formula  space group  system  method  remark  result  experiment
Cu2GeTe2S  Imm2  -  r²SCAN  -  net spin moment 0.00 Bohr magnetons per atom  -
BiSnTe2  R-3m  -  r2SCAN+rVV10  -  volume 31.9 A^3/atom  -
PrTa2Si2C  P4/mmm  -  r²SCAN  4f moments left out  net spin moment 0.00 Bohr magnetons per atom  -
iseite (Mn2Mo3O8)  -  -  r2SCAN+U  -  bulk modulus 173 GPa  -
AgSe  F-43m  wavelength: 633, thickness: 10  r2SCAN, for the best-conducting or the mean polarisation  -  lowest plasmon energy ħω_p (highest-conductivity or averaged polarization) 2.77 eV  -
Gd2CuMnO6  P21/m  -  r2SCAN+U  -  net spin moment 0.00 Bohr magnetons per atom  -
GdAlTeO6  P-31c  -  r²SCAN  -  computed VBM–CBM gap 4.37 eV  -
CuTa3O8  C2/c  -  r2SCANh  -  computed Eg^dir 1.85 eV; computed electronic band gap Eg with SOC included 1.70 eV; theoretical density 8.73 g cm⁻³; decomposition energy (negative if stable) 35 meV/atom  -
SnGe3B12  Imm2  -  r²SCAN  -  bulk modulus 146 GPa  -
Al  Fm-3m  -  r²SCAN  -  theoretical density 2.82 g cm⁻³; decomposition energy (negative if stable) 1 meV/atom; cohesive energy 3.59 eV/atom; electronic DOS g(EF) 0.37 per eV per atom  density 2.7 g/cm³ (cast), cohesive energy 326.4 kJ/mol (enthalpy of atomisation)
Hf3BSe2  P63/mmc  -  r2SCAN+rVV10  -  volume 17.5 A^3/atom  -
TaAlSi  Cmcm  -  r²SCAN  -  theoretical density 8.57 g cm⁻³; decomposition energy (negative if stable) 93 meV/atom; cohesive energy 5.74 eV/atom; electronic DOS g(EF) 0.21 per eV per atom  -
NaHoF4  P4/nbm  -  HSE06, on the structure from r2SCAN0  -  high-frequency dielectric constant (HSE06) 2.11  -
RhSbO4  Cmmm  -  r²SCAN  -  volume 11.1 A^3/atom  -
GaZr2NbO8  I-42m  -  r²SCAN  -  modulus of elasticity in shear 56 GPa; Young's modulus E 155 GPa  -
K3CuO  Pm-3m  -  r²SCAN  -  net spin moment 0.00 Bohr magnetons per atom  -
NaSrAlTiO5  C2  -  r²SCAN  -  net spin moment 0.00 Bohr magnetons per atom  -
Cs3As7  Cmc21  temperature: 300  Boltzmann equation in PET-MAD, on a structure that the potential relaxed and DFT didn't  -  MLIP-predicted mean relative line width of the phonon modes at 300 K from the Peierls-Boltzmann equation 8.91 %  -
ZnPdO2  P42/mmc  -  r2SCAN, quasi-harmonic to first order  -  Grüneisen γ (300 K, r²SCAN) 0.66; isochoric temperature derivative of pressure at 300 K from r2SCAN 1.75 MPa/K  -
PtAlGe  F-43m  -  r²SCAN  -  bulk modulus 141 GPa  -
Fe3Cu2Au3  P4/mmm  -  r²SCAN  -  volume 14.0 A^3/atom  -
GaGeSi3As  P212121  -  r2SCANh  -  net spin moment 0.00 Bohr magnetons per atom  -
Cs2Sn2O3  I213  -  r2SCAN+rVV10  -  bulk modulus 26 GPa  -
Hg2WO4  C2/c  temperature: 300, mass of: Hg, mass: 65.4  Boltzmann equation in r2SCAN+U+rVV10, with Hg's mass set to 65.4  -  fraction of κL due to wave-like tunneling at 300 K from the r2SCAN+U Boltzmann transport equation with one element's atomic mass altered 8.47 %; 4ph share of the total scattering rate of heat-carrying phonons at 300 K (r2SCAN+U phonon BTE, mass substitution on one element) 15.0 %; phonon MFP at 50% κL accumulation at 300 K from the r2SCAN+U BTE with the atomic mass of one element modified 26.0 nm; a-axis phonon thermal conductivity κph at T = 300 K (Boltzmann transport, r2SCAN with Hubbard U, one element's mass artificially changed) 2.92 W/m-K; lattice thermal conductivity along the b axis at 300 K (BTE, r2SCAN+U) with the atomic mass of one element modified 1.34 W/m-K; c-axis lattice thermal conductivity at 300 K from the Boltzmann transport equation in r2SCAN+U with the atomic mass of one element modified 3.72 W/m-K  -